r2SCAN on HSE06 geometries run on periclase (magnesium monoxide), complex formed by a missing Mg atom and a N substitutional on O, charge -1, spin 1, about C2v symmetry finished: total net spin on magnesium atoms = 0.06 electrons, total net spin on nitrogen atoms = 1.57 electrons, total net spin on oxygen atoms = 0.38 electrons